crystal  symmetry  theory  remark  energy relative to the P6/mmm order [meV/atom]
TaNbB4  Pmmm  r²SCAN+SOC  -  0.514
orthorhombic B$_4$MgSi  Cmmm, #65  optB88-vdW  doubtful: it includes the strain energy of another functional's geometry  -13.67